Within non-SCC DFTB (tight binding), α-quartz SiO2 (P3221) (+1% biaxial strain in the (0001) plane) is found to have a total energy per atom referenced to zero strain of 0.557 meV atom⁻¹ and an average in-plane stress (σxx + σyy)/2 (tensile > 0) of 0.721 GPa.